DFT results

| formula | system | method | closest O(ads)–Rh(surf) contact [Å] | closest C(ads)–Rh(surf) contact [Å] | d_max(O-C) within the adsorbate [Å] | adsorbate O–H bond length [Å] |
|---|---|---|---|---|---|---|
| COOH(ad) on a Rh(211) slab preloaded with 1.7 acac ligands per nm² | 1.78 nm² cell, acac: acetylacetonate | rev-vdW-DF2 | 2.15 | 1.96 | 1.32 | 1.01 |